We ran DD-r²SCANH with spin-orbit coupling on ThNa₂F₆ in P321 and found that its bandgap difference (lowest direct − fundamental, DD-r2SCANH) is 0.11 eV.
When BPO4 in Cc is calculated with DD-r²SCANH, the bandgap difference (lowest direct − fundamental, DD-r2SCANH) is 0.05 eV.
When KLi2TaO4 in Ama2 is calculated with DD-r²SCANH with spin-orbit coupling, the bandgap difference (lowest direct − fundamental, DD-r2SCANH) is 0.11 eV.
We ran DD-r²SCANH with spin-orbit coupling on CsAsF₆ in F4̄3m and found that its bandgap difference (lowest direct − fundamental, DD-r2SCANH) is 0.04 eV.
When Na2LiAlF6 in R-3 is calculated with DD-r²SCANH, the bandgap difference (lowest direct − fundamental, DD-r2SCANH) is 0.00 eV.
We ran DD-r²SCANH on K₂H₄Si₃B₂O₁₂ in Fdd2 and found that its bandgap difference (lowest direct − fundamental, DD-r2SCANH) is 0.00 eV.
When CaFe2O4-type Sc₂SrO₄ is calculated with DD-r²SCANH with spin-orbit coupling, the bandgap difference (lowest direct − fundamental, DD-r2SCANH) is 0.00 eV.
We ran DD-r²SCANH with spin-orbit coupling on Hg₄AgO₄F in C2/c and found that its bandgap difference (lowest direct − fundamental, DD-r2SCANH) is 0.01 eV.
When Ca₂TlRbF₆ in Fm3̄m is calculated with DD-r²SCANH with spin-orbit coupling, the bandgap difference (lowest direct − fundamental, DD-r2SCANH) is 0.00 eV.
When K2PdTe2 in Immm is calculated with DD-r²SCANH with spin-orbit coupling, the bandgap difference (lowest direct − fundamental, DD-r2SCANH) is 0.97 eV.
We ran DD-r²SCANH with spin-orbit coupling on TlPt2S3 in P-3m1 and found that its bandgap difference (lowest direct − fundamental, DD-r2SCANH) is 0.12 eV.
When Hf₂LuCsO₆ in P3̄m1 is calculated with DD-r²SCANH with spin-orbit coupling, the bandgap difference (lowest direct − fundamental, DD-r2SCANH) is 0.19 eV.
We ran DD-r²SCANH on kaolinite Al₂Si₂O₉H₄ and found that its bandgap difference (lowest direct − fundamental, DD-r2SCANH) is 0.09 eV.
We ran DD-r²SCANH on CoMg₂H₅ in I4mm and found that its bandgap difference (lowest direct − fundamental, DD-r2SCANH) is 1.56 eV.
When baddeleyite-type NbON in P21/c is calculated with DD-r²SCANH with spin-orbit coupling, the bandgap difference (lowest direct − fundamental, DD-r2SCANH) is 0.13 eV.
When RbBiF6 in R-3 is calculated with DD-r²SCANH with spin-orbit coupling, the bandgap difference (lowest direct − fundamental, DD-r2SCANH) is 0.18 eV.
When Re₂NaCsO₈ in P3̄m1 is calculated with DD-r²SCANH with spin-orbit coupling, the bandgap difference (lowest direct − fundamental, DD-r2SCANH) is 0.02 eV.
We ran DD-r²SCANH with spin-orbit coupling on chalcopyrite AlAgS₂ in I4̄2d and found that its bandgap difference (lowest direct − fundamental, DD-r2SCANH) is 0.02 eV.
We ran DD-r²SCANH on AlScSi₂O₇ in C2 and found that its bandgap difference (lowest direct − fundamental, DD-r2SCANH) is 0.06 eV.
We ran DD-r²SCANH with spin-orbit coupling on BaBOF₃ in Cc and found that its bandgap difference (lowest direct − fundamental, DD-r2SCANH) is 0.11 eV.
When Ba₂CdB₂O₆ in R3̄m is calculated with DD-r²SCANH with spin-orbit coupling, the bandgap difference (lowest direct − fundamental, DD-r2SCANH) is 0.00 eV.
We ran DD-r²SCANH on MgK₂C₄ in I4̄2d and found that its bandgap difference (lowest direct − fundamental, DD-r2SCANH) is 0.08 eV.
We ran DD-r²SCANH on KClO₄ in P4₁2₁2 and found that its bandgap difference (lowest direct − fundamental, DD-r2SCANH) is 0.00 eV.
We ran DD-r²SCANH with spin-orbit coupling on NaMgAs in P4/nmm and found that its bandgap difference (lowest direct − fundamental, DD-r2SCANH) is 0.00 eV.